DFT results

| Compound | Space group | Case | Functional | Remark | Electron affinity [eV] | lab value |
|---|---|---|---|---|---|---|
| triclinic C$_{14}$H$_{16}$N$_{2}$O$_{8}$Zn(120) slab | P$\bar{1}$, #2 | terminated by HO over H, from the bulk band edges | r²SCAN+rVV10 | - | 3.97 | - |
| BaCo2(AsO4)2 | R-3 | (0001) surface, ending in half a plane of Ba over O, from the bulk band edges | hybrid DFT (HSE06) | - | 1.23 | - |
| monoclinic BaAgAsS$_{3}$(001) slab | C2/m, #12 | terminated by Ba over AsS$_{2}$, from the bulk band edges | hybrid DFT (HSE06) | - | 2.81 | - |
| Ca2MnWO6 | P21/c | (010) surface, ending in O over O, from the bulk band edges | hybrid DFT (HSE06) | - | 3.03 | - |
| Y3SbO7 | Cmcm | (110) surface, ending in half a plane of O over 2 O and Y, from the bulk band edges | hybrid DFT (HSE06) | - | 2.11 | - |
| hexagonal GdCuO$_{2}$(10$\bar{1}$2) slab | P6$_{3}$/mmc, #194 | terminated by half a layer of O over half a layer of O and CuO, from the bulk band edges | hybrid DFT (HSE06) | - | 1.72 | - |
| monoclinic BiInO$_{4}$(110) slab | P2/c, #13 | terminated by 2 O over BiIn, from the bulk band edges | hybrid DFT (HSE06) | - | 7.35 | - |
| NaNb3O8 | Ibam | (011) surface, ending in O over O and 2 O, from the bulk band edges | DFT (r2SCAN) | - | 4.90 | - |
| Ca3Si8P14 | P21/c | (100) surface, ending in P over P, P and 2 Si, from the bulk band edges | hybrid DFT (HSE06) | - | 3.97 | - |
| orthorhombic SrSc$_{2}$O$_{4}$(001) slab | Cmcm, #63 | terminated by O over Sc, from the bulk band edges | DFT (r2SCAN) | - | 2.75 | - |
| stannite Cu2CdSnS4 | I-42m | (110) surface, ending in CdSnS2 over Cu2S2, from the bulk band edges | hybrid DFT (HSE06) | - | 4.46 | - |
| monoclinic Ba$_{2}$NdBiO$_{6}$(100) slab | C2/m, #12 | terminated by 2 O over NdBi, from the bulk band edges | hybrid DFT (HSE06) | 4f levels left out | 2.52 | - |
| monoclinic Ag$_{2}$HgGeTeS$_{3}$(110) slab | Cm, #8 | terminated by half a layer of Hg over Te, from the bulk band edges | hybrid DFT (HSE06) | - | 4.58 | - |
| SiO2 | Cc | (001) surface, ending in half a plane of O over Si, O and O, from the bulk band edges | hybrid DFT (HSE06) | - | 3.96 | SiO2 (amorphous): electron affinity = 0.9 eV (300 K, approximate) |
| trigonal SmH$_{3}$(10$\bar{1}$0) slab | - | terminated by H over SmH$_{2}$, from the bulk band edges | DFT (r2SCAN) | 4f levels left out | 2.56 | - |
| tetragonal BaCa$_{4}$Cu$_{2}$N$_{4}$(100) slab | P4/ncc, #130 | terminated by half a layer of Ba over CaN, from the bulk band edges | hybrid DFT (HSE06) | - | 1.18 | - |
| tetragonal Ag$_{2}$HgSiTe$_{4}$(001) slab | I$\bar{4}$2m, #121 | terminated by half a layer of Ag over 2 Te, from the bulk band edges | hybrid DFT (HSE06) | - | 4.29 | - |
| monoclinic BaLaBi$_{2}$S$_{6}$(010) slab | P2$_{1}$/c, #14 | terminated by BaS over BaS, from the bulk band edges | hybrid DFT (HSE06) | - | 3.02 | - |
| Na4P4O8N4H4·2H2O | C2/c | (11-1) surface, ending in H (out of PONH3) over OH (out of NaO2NH2), H (out of NaO2H), O, NaO2 (out of NaO2H), NaONH (out of NaO2NH2), PH, Na, PONH2 (out of PONH3) and NaPO, from the bulk band edges | DFT (r2SCAN) | - | 0.68 | - |
| Ga3AlSb4 | P-43m | (210) surface, ending in half a plane of Ga over half a plane of Sb, Ga (out of GaAl) and 2 Sb, from the bulk band edges | hybrid DFT (HSE06) | - | 3.52 | - |
| monoclinic Cs(NH$_{3}$)OH(010) slab | P2$_{1}$/c, #14 | terminated by H over N, from the bulk band edges | hybrid DFT (HSE06) | - | -0.19 | - |
| zhangpeishanite (BaClF) | - | (100) surface plane, terminated by BaClF over BaClF, from the bulk band edges | DFT (r2SCAN) | - | 0.49 | - |
| triclinic SrBi$_{6}$O$_{4}$(PO$_{4}$)$_{4}$(001) slab | P$\bar{1}$, #2 | terminated by Bi over O, from the bulk band edges | hybrid DFT (HSE06) | - | 1.68 | - |
| tetragonal CaCrO$_{4}$(100) slab | I4$_{1}$/amd, #141 | terminated by O over CaCrO$_{2}$, from the bulk band edges | hybrid DFT (HSE06) | - | 4.92 | - |